Computed values

According to RPBE, WC in P-6m2 (WC-type structure, under a constant hydrostatic tension of 2 GPa, in shear on (0001) along [1-100], other stresses relaxed, stress and strain counted from the hydrostatic state) has a true shear stress (at 1.4% shear strain) of 4.01 GPa, a true shear stress (at 3.5% shear strain) of 9.95 GPa, a true shear stress (at 7% shear strain) of 19.3 GPa, a true shear stress (at 10.5% shear strain) of 27.2 GPa, a true shear stress (at 12.2% shear strain) of 30.1 GPa and a true shear stress (at 14% shear strain) of 32.0 GPa.

At the r²SCAN level, a Pt atom occupying a Hf lattice site (Pt_Hf) in HfC in Fm-3m (remark: not checked against measurements) shows a solution energy (against bulk Pt and bulk Hf) of 5.24 eV.

According to optB88-vdW//rev-vdW-DF2, the splitting of an adsorbed H2 molecule into 2 H adatoms on Cl-precovered Mo(321), Cl coverage 7.2 nm⁻² (slab cell with a surface area of 1.11 nm²) (remark: the same calculation in rev-vdW-DF2 missed its lab check on clean surfaces' barriers) has an activation barrier from the adsorbed reactant of 0.15 eV, a reverse activation barrier from the separately adsorbed products of 1.02 eV, an energy of the transition state relative to the gas-phase reactant of -0.03 eV and an energy of the transition state less that on the clean surface, both relative to the gas of 0.32 eV.

According to r2SCAN-D4//ωB97X-D3(BJ), the gas-phase dissociation MgH(NEt2) → Mg(NEt2) + H (remark: not checked against measurements) has a bond dissociation energy at 0 K of 2.87 eV.

At the GGA-PBEsol level, Hf0.5Zr0.5O2:Ge,Ce (6.25 and 6.25 cat%, respectively) in the monoclinic P21/c phase (no applied stress, one SQS realization with cell contents Hf14Zr14Ge2Ce2O64) shows a mean static permittivity (at fixed strain) of 20.7, a lowest principal static permittivity (at fixed strain) of 17.8, a middle principal static permittivity (at fixed strain) of 20.7 and a highest principal static permittivity (at fixed strain) of 23.5.

According to rev-vdW-DF2, the transition state of hydrogen in-diffusion at the aluminum-terminated NiAl(100) surface (H loading 10.6 atoms/nm² (7 per cell), one atom—the most weakly bound—between its preferred sites ≤ 2.15 Å and 2.15–4.3 Å deep, rest of the layer on the surface) has a height of H above the clean surface's top atoms of -5.29 Å, a distance from H to the nearest Ni of 1.55 Å, a distance from H to the nearest Al of 1.76 Å, a distance from H to the nearest other H of the layer of 6.77 Å and a Bader charge of H of -0.64 e.

According to r2SCAN+rVV10, a shorted capacitor of polar (Pca21) Hf0.5Zr0.5O2 (111) between Pt(111) electrodes (6 cation planes thick, ordered alloy, fcc Pt strained to fit the film, abrupt single-domain model, polarization counted from cubic fluorite, with 1/2 H added for each outermost cation at its top interface, polarized toward the top interface, at the interface that the polarization points toward) (remark: not checked against measurements; an electrode reconstructed) has a distance from the film's outermost cations to the electrode's first plane of 2.84 Å, a buckling of the electrode's first plane of 0.43 Å, a Bader charge of the nearer half of the electrode of -2.52 e/nm², a mean Bader charge of the film's outermost H of 0.27 e, a mean Bader charge of the film's outermost O of -1.27 e and a greatest height of the film's H beyond its outermost cations of 1.89 Å.

According to PBE0-D3(BJ)/SMD//B3LYP-D4, the aqueous cleavage of the Si-O bond of Si(OSiH3)2(SiH3)-OSiH3 (a cluster model of silicon's native oxide) by H3PO4 (3 additional explicit H₂O, etchant at 1 mol L⁻¹, associative reaction path) (remark: this method missed its lab check) has a Gibbs energy of the reactant complex relative to the separated reactants (25 °C) of 28.9 kJ/mol, a Gibbs energy of the first transition state relative to the separated reactants (Si-O forms, 25 °C) of 75.3 kJ/mol, a Gibbs energy of the intermediate relative to the separated reactants (adduct, 25 °C) of 71.7 kJ/mol and a Gibbs energy of the product complex relative to the separated reactants (25 °C) of 30.0 kJ/mol.

At the RPBE//rev-vdW-DF2 level, MoO2Br2* → MoOBr2* + O* on tetragonal MoSi2(112), Si-terminated, 6.5 CH3 nm⁻² precoverage (slab cell with a surface area of 1.24 nm²) (remark: the surface itself rearranges; the layer rearranges into a higher form than its reference, and a lower one may exist; it may split as it lands; the layer has a lower arrangement that the search missed; the saddle has no imaginary mode on a rigid slab; may include a further rebuilding of the surface; the reactant is unbound in this method, so this means little) shows an activation barrier from the adsorbed reactant of 0.40 eV.

According to RPBE//rev-vdW-DF2, the reaction SiCl* → Cl* + Si* on Ni-terminated δ-Ni2Si(100) (axes b < a < c) precovered with 3.8 SiCl per nm² (slab cell with a surface area of 1.05 nm²) (remark: not checked against measurements) has a reaction energy (each species adsorbed separately) of 0.07 eV.

According to PBEsol ΔSCF on HSE06 geometries, an N atom (bonded to 1 Si at 1.78 Å and 3 Ga at 1.88 to 1.96 Å; 1.9 Å from the defect's centre; 0.9 Å into the GaN from the interface) at a Ga dangling bond (backed by three N) (charge +1; 1.0 Å into the GaN from the interface) in a stack of SiO2 on GaN(1-100) (remark: atoms' shifts narrowly missed their lab check; one small model of the interface) has a core-level N 1s binding-energy shift (relative to the same atom without the defect) of 0.99 eV, an initial-state part of the N 1s shift (relative to the same atom without the defect) of 1.08 eV and a final-state (screening) part of the N 1s shift (relative to the same atom without the defect) of -0.09 eV.

At the rev-vdW-DF2 with HSE06 band edges level, a Ru atom occupying a C lattice site (Ru_C) in Si2CN4 in Aea2 (μi = μi(pure element) for every species) (remark: not converged with the cell's size; not checked against measurements) shows a formation energy with Fermi level in mid gap of 4.84 eV and a most stable charge with Fermi level in mid gap of -1 e.

According to HSE, an added N atom (bonded to 1 O at 1.48 Å, 1 Ga at 1.85 Å, 1 Al at 1.89 Å and 1 In at 2.24 Å; 0.4 Å into the amorphous InGaZnO4 from the interface) at an O vacancy with 2 N in place of 2 O beside it (charge +2; 0.8 Å into the amorphous InGaZnO4 from the interface) in a stack of amorphous Al2O3 on amorphous InGaZnO4 (remark: one small model of the interface; includes a wider rearrangement of the stack) has an intrinsic-atomic-orbital (IAO) charge of N (ground state) of -0.60 e.

According to ωB97M-V/C-PCM//B3LYP-D4, the aqueous cleavage of the Ge-H bond of GeH3-H by OH⁻ with N(CH3)4⁺ (3 more waters included explicitly, 1 mol dm⁻³ etchant with its components already associated, proceeds associatively) (remark: this method missed its lab check; no saddle was found, so a constrained structure stands in for it) has a Gibbs energy of the second transition state relative to the separated reactants (Ge-H breaks, 25 °C) of 109.2 kJ/mol.

According to DD-r2SCAN, F on O's site next to a vacancy of In in bixbyite In2O3 in Ia-3 (on the In site with 6 O neighbours at a mean 2.19 Å, net spin 1 μB at charge +1 and 0 μB at charge 0) (remark: one charge is never the lowest (negative U); the host also self-traps holes; from an extrapolated curve; such barriers missed their lab check, and real ones can be far lower) has a classical capture barrier from the configuration-coordinate curves (hole capture at charge 0) of 0.14 eV.

At the DD-PBE0 on HSE06 geometries level, a Na atom occupying a Ga lattice site (Na_Ga) in zinc-blende GaAs (charge -1, spin 1/2, about C3v symmetry, nucleus: Ga with 4 As at 2.45 to 2.46 Å, 4.2 Å from the atom with the most spin, mean of 3 alike) (remark: the isotropic part lacks core polarization) shows an isotropic ⁶⁹Ga hyperfine coupling a of -7.45 MHz and an axial ⁶⁹Ga hyperfine coupling b (A∥ = a + 2b) of -0.33 MHz.

According to r²SCAN, an O atom (bonded to 2 Ga; to 3 Ga without the defect; 2.44 Å from the defect) at an O vacancy holding one H (charge -1; as H on metal; the missing O was bonded to 3 Ga and 1 Zn; nearest metals Ga at 1.5 Å, Ga at 1.8 Å, Zn at 2.2 Å, Ga at 2.4 Å and Zn at 3.4 Å) in amorphous In-Ga-Zn oxide (In:Ga:Zn = 1:4:1) (remark: such values missed their lab check; a learned potential made the glass; it may ionize in a larger cell; metals trap two of the electrons, and in HSE06 such forms are almost never as stable as charge +1) has a quadrupole coupling C_Q of ¹⁷O of -6.62 MHz and a field-gradient asymmetry η of 0.56.

According to PBEsol ΔSCF on r2SCAN geometries, a Hf atom (bonded to 6 O at 2.06 to 2.19 Å; 2.5 Å from the defect's centre; 3.0 Å into the monoclinic HfO2(010) from the electrode's outer plane) at C on O's site (1.0 Å outside the electrode's outer plane) in a stack of monoclinic HfO2(010) between TiN(001) electrodes with 7.5 more O per nm² (remark: atoms' shifts narrowly missed their lab check; one small model of the interface; includes a wider rearrangement of the stack; atoms move off their sites; the oxide's binding energies are probably too high) has a difference of the Hf 4f binding energy from that of gaseous HfF4 (the solid's counted from the Fermi level, and the gas's from the vacuum level) of -8.89 eV.

According to HISS + transition-state theory with r2SCAN prefactors, interstitial H in amorphous In-Ti oxide (In:Ti = 5:1) (155-atom sample no. 5) (remark: a learned potential made the glass; the activation energy is too high, to judge by measurements on In-Ga-Zn oxides) has an activation energy of the defect's diffusivity (charge +1, 100 to 400 °C) of 1.31 eV and a log10 of the diffusivity's Arrhenius prefactor in cm²/s (charge +1, 100 to 400 °C) of -0.8.

At the r²SCAN level, ZnO (P63mc) with Sr on 1.39% of the Zn sites (5.9×10²⁰ cm⁻³) (periodic array of neutral dopants, at the undoped r2SCAN lattice, no spin-orbit coupling) (remark: not checked against measurements) shows a shift of the valence band edge on doping (aligned at the host's cores) of 0.007 eV, a spectral weight kept by the valence band edge of 96 %, a share of the valence band edge on Sr of 0.1 %, a shift of the conduction band edge on doping (aligned at the host's cores) of 0.047 eV, a spectral weight kept by the conduction band edge of 97 % and a share of the conduction band edge on Sr of 0.3 %.

At the rev-vdW-DF2 level, CH3 adsorbed on Al/Sc-terminated Al3Sc(111) precovered with 8.6 CH3 per nm² (1.16 nm² cell) (remark: this method missed its lab check on clean surfaces) shows an adsorption energy (negative if bound) of -1.45 eV and a change in adsorption energy from the clean surface (positive if weaker) of 0.73 eV.

At the HSE level, a Ga vacancy near the interface of Si3N4 on the polar faces of Al0.25Ga0.75N (3.2 Å into the Al0.25Ga0.75N from interface 1, the metal face, (0001), of Al0.25Ga0.75N against Si3N4, at a site bonded to 4 N) (remark: one site in one model; the defect moves or rebonds away from this site; includes a wider rearrangement of the stack; a broken-symmetry spin state; this method missed its lab check) shows an effective correlation energy U (charge +2) of -0.25 eV and an effective correlation energy U (charge +1) of 0.03 eV.

According to r2SCAN+rVV10, In-doped tetragonal (P42/nmc) HfO2 with In on 6.25% of cation sites and compensating vacancies on 1.56% of O sites (film constrained in plane to the (111) net of the polar phase, biaxially strained by -2%, own lowest-energy orientation, alloy modeled by one Hf30In2O63 SQS) (remark: this method missed its lab check; the tetragonal cell is distorted, and is tetragonal only on average) has an energy relative to the polar Pca21 film of 17.1 meV per formula unit.

According to LAK on r2SCAN geometries, an O atom (bonded to 1 In and 2 Ga; to 1 In, 1 Ga and 1 Zn without the defect; 3.33 Å from the defect) at an O vacancy (charge +2; the missing O was bonded to 1 In, 2 Ga and 1 Zn; nearest metals In at 2.0 Å, Ga at 2.3 Å, Zn at 2.4 Å, Ga at 2.4 Å and In at 2.7 Å) in amorphous In-Ga-Zn-O (In:Ga:Zn = 1:3:2) (remark: such values missed their lab check; a learned potential made the glass; includes a lasting rearrangement of the glass) has a quadrupole coupling C_Q of ¹⁷O of 3.74 MHz.